crystal  space group  case  method  remark  result
TiSi  Pnma, #62  Co substitutional on Ti (Co_Ti)  RPBE  not checked against measurements; it's magnetic in only some functionals  formation energy relative to the most stable Co site in the extreme Ti-rich limit, where a native defect has zero formation energy 3.82 eV; formation energy relative to the most stable Co site in the extreme Si-rich limit, where a native defect has zero formation energy 0.00 eV; formation energy relative to the most stable Co site, at the midpoint of the chemical potential range 0.62 eV
InGaZnO4  P2/m, #10  Zn-Zn pair (Zn_Ga–Zn_Ga), Ga and Zn ordered in rows, charge 0, spin 1, about C2h symmetry, nucleus: Ga with 5 O at 1.86 to 2.20 Å, 3.8 Å from the atom with the most spin, mean of 4 alike  DD-PBE0 on HSE06 geometries  -  e²qQ/h for ⁶⁹Ga 13.2 MHz; Voronoi spin population of the atom 0.000 electrons
CoSi2(111) (bare, Si-Co-Si termination)  -  surface Co atom (bonded to 7 Si, and to S of the adsorbate; 0.3 Å below the adsorbate-free surface's top heavy atom) beside intact adsorbed H2S, surface concentration Γ = 0.91 nm⁻²  PBEsol ΔSCF on r2SCAN+rVV10 geometries  its lab check passed, but had no case like this; at best metastable, as a reacted form is lower  XPS chemical shift of Co 2p3/2 from the substrate component -0.14 eV
Ir(acac)3 adsorbed on Si-terminated IrSi(011) (axes b < a < c)  -  acac: acetylacetonate  r2SCAN+rVV10//rev-vdW-DF2  the same calculation in rev-vdW-DF2 missed its lab check on binding energies  Gibbs adsorption energy within the harmonic approximation at 200 °C and 10 Pa -0.83 eV; Gibbs adsorption energy within the harmonic approximation at 300 °C and 10 Pa -0.48 eV; Gibbs adsorption energy within the harmonic approximation at 400 °C and 10 Pa -0.12 eV